Calculated properties

Ba2FeIO6 (space group Cm)
functional: r2SCAN meta-GGA
calculated density: 6.28 g/cc
E_coh per atom: 4.54 eV per atom